DFT results

| Compound | Symmetry | Case | Theory | Line resistivity at 8 nm linewidth and 300 K (square cross-section, r2SCAN with any spin-orbit coupling correction) [micro-ohm cm] |
|---|---|---|---|---|
| Ti<sub>4</sub>CN<sub>3</sub> | Pm-3m, no. 221 | spin-orbit: if heavy | DFT-r2SCAN | 23.5 |